Simulation summary

melilite-type Be2Y2SiO7 by r²SCAN → average net Bader charge per Y atom 2.28 e, average net Bader charge per Be atom 1.75 e, average net Bader charge per Si atom 3.32 e, average net Bader charge per O atom -1.63 e
cubic AgPtMgY in F-43m, #216 by r²SCAN → average net Bader charge per Y atom 1.73 e, average net Bader charge per Mg atom 1.55 e, average net Bader charge per Pt atom -2.20 e, average net Bader charge per Ag atom -1.07 e